We ran r2SCAN on LaAgAsF in P4/nmm and found that its elastic constant C11 is 170 GPa, its elastic constant C12 is 60.5 GPa, its elastic constant C13 is 67.4 GPa, its elastic constant C33 is 112 GPa, its elastic constant C44 is 50.5 GPa and its elastic constant C66 is 49.8 GPa. We ran r2SCAN on GaSnAsO6 in P-31c and found that its elastic constant C11 is 404 GPa, its elastic constant C12 is 164 GPa, its elastic constant C13 is 142 GPa, its elastic constant C33 is 316 GPa, its elastic constant C44 is 137 GPa and its elastic constant C15 is 17.8 GPa.